{"formula": "Ni2Al3", "sg": "P-3m1", "case": "P migration by the interstitial mechanism, at rest P takes a site of Al and pushes that atom out", "xc": "r²SCAN+rVV10 on rescaled r²SCAN geometries", "remark": "not checked against measurements", "activation energy for migration in the (001) plane neglecting zero-point energy [eV]": 1.03, "diffusion barrier in the (001) plane with r2SCAN zero-point correction [eV]": 1.02}
{"formula": "short-circuited Rh(001)/PbZr0.5Ti0.5O3(001)/Rh(001) capacitor with a tetragonal P4mm film", "case": "16 cation planes thick, ending in (Zr,Ti)O2 below and PbO above, ordered alloy, fcc Rh strained to fit the film, single domain, at the top electrode", "xc": "RPBE on r²SCAN+rVV10 geometries", "remark": "the same calculation in r2SCAN+rVV10 missed its lab check; the electrode is strained by up to 6.0%; an interface reacted; includes any change in the interface's bonding", "Φ_n(P away from electrode) − Φ_n(P toward electrode) [eV]": 0.00}
{"formula": "gaseous TaOI", "case": "name: iodooxotantalum", "xc": "G0W0@ωB97X-D3(BJ)//ωB97X-D3(BJ)", "remark": "not checked against measurements; a ground state's spin is unsure", "negative of the energy of occupied level 7 relative to vacuum, counted from the highest, degenerate levels grouped [eV]": 12.5, "negative of the energy of occupied level 8 relative to vacuum, counted from the highest, degenerate levels grouped [eV]": 12.7, "negative of the energy of occupied level 9 relative to vacuum, counted from the highest, degenerate levels grouped [eV]": 20.9, "negative of the energy of occupied level 10 relative to vacuum, counted from the highest, degenerate levels grouped [eV]": 27.6}
{"formula": "amorphous Ga2O3 (a-Ga2O3)", "case": "Ga atom (with a share of the trapped electrons; neighbours O at 1.88 and 1.99 Å; H at 1.58 Å; nearest metal Ga at 2.40 Å; 1.0 Å from the defect) at an O vacancy with one H 2.3 Å away (charge -1; as H on metal; the missing O was bonded to 3 Ga; the metals nearest to the vacant site are Ga at 1.0 Å, Ga at 1.7 Å, Ga at 3.0 Å, Ga at 3.5 Å and Ga at 3.6 Å)", "xc": "r²SCAN", "remark": "not checked against measurements; a learned potential made the glass; metals trap two of the electrons; includes a lasting rearrangement of the glass; without the cell's charged background, about 0.2 eV higher per unit of positive charge; with the core hole its sign may differ", "initial-state ΔBE(Ga 1s) vs. the Ga mean in the defect-free film [eV]": 0.09, "Ga 1s binding energy shift without final-state effects, relative to the same atom in the absence of the defect [eV]": -0.02}
{"formula": "BN", "sg": "F-43m", "case": "interstitial Ni, in the lowest form on its migration path", "xc": "HSE", "remark": "a rival form or path lies close; not checked against measurements", "trace of the relaxation volume tensor for q = +2, E_F at the VBM [Å3]": 14.0, "ΔV_rel (q = +2, E_F = E_C) [Å3]": 15.1}
{"formula": "zinc blende GaP", "case": "barium atom occupying a gallium lattice site (Ba_{Ga})", "xc": "G0W0 from r²SCAN + r²SCAN relaxation energies", "remark": "not converged with the cell's size; not checked against measurements", "donor level (+/0) above E_v [eV]": 0.60, "acceptor ionization energy (0/−) [eV]": 1.17}
{"formula": "bare Ni(111)", "case": "ordered monolayer of the phosphonic acid C11H25O3P (R-PO(OH)2 → RPO3H* + ½ H2, R = undecyl)", "xc": "BEEF-vdW on rev-vdW-DF2 geometries", "remark": "not checked against measurements; a small difference, which magnifies errors", "differential reaction energy per molecule from 3.21 to 3.85 molecules/nm² (negative = favorable) [eV]": -0.4, "differential reaction energy per molecule from 3.85 to 4.81 molecules/nm² (negative = favorable) [eV]": -3.1}
{"formula": "gaseous NHEt", "case": "name: ethylaminyl radical", "xc": "G0W0@ωB97X-D3(BJ)//ωB97X-D3(BJ)", "remark": "not checked against measurements", "negative of the energy of occupied level 1 relative to vacuum, counted from the highest, degenerate levels grouped [eV]": 10.6, "negative of the energy of occupied level 2 relative to vacuum, counted from the highest, degenerate levels grouped [eV]": 11.3, "negative of the energy of occupied level 3 relative to vacuum, counted from the highest, degenerate levels grouped [eV]": 13.1, "negative of the energy of occupied level 4 relative to vacuum, counted from the highest, degenerate levels grouped [eV]": 13.5, "negative of the energy of occupied level 5 relative to vacuum, counted from the highest, degenerate levels grouped [eV]": 13.5, "negative of the energy of occupied level 6 relative to vacuum, counted from the highest, degenerate levels grouped [eV]": 13.9}
{"formula": "gas-phase abstraction MoCp2Cl2 + H → MoCp2Cl + HCl", "xc": "r²SCAN-D4//ωB97X-D3(BJ)", "remark": "the same calculation in ωB97M-V missed its lab check on transition metals' reaction enthalpies", "enthalpy change from reactants to products at 298 K [kJ mol⁻¹]": -135.6}
{"formula": "the aqueous oxidation of the In-Sb bond of InCl2(H2O)-SbH2 (a cluster model of InSb) by Br2", "case": "3 further explicit waters, etchant at 1 mol/L, multistep oxidation", "xc": "ωB97M-V/SMD//B3LYP-D4", "remark": "this method missed its lab check; no saddle was found, so a constrained structure stands in for it; in ωB97M-V/SMD it lies below a neighboring minimum, so is no barrier from that side; includes the metal's uptake of water; the metal may hold too few waters", "Gibbs free energy of the 1st TS referenced to reactants at infinite separation, Sb–Br forming and Br–Br cleaving, T = 25 °C [kJ mol⁻¹]": 16.8}
{"formula": "the aqueous equilibrium [Cr(NO3)(H2O)5]²⁺ + NO3⁻ ⇌ [Cr(NO3)2(H2O)4]⁺ + H2O", "case": "ligand, in any protonation state: nitrate", "xc": "PBE0-D3(BJ)/SMD//B3LYP-D4 with no outer waters", "remark": "the same calculation in ωB97M-V/SMD missed its lab check; the method's mean absolute error on like measurements is 10.0 log units", "log10 K_assoc at T = 25 °C": 3.6}
{"formula": "gaseous TiH3Br", "xc": "ωB97X-D3(BJ)", "permanent dipole moment [D]": 0.68}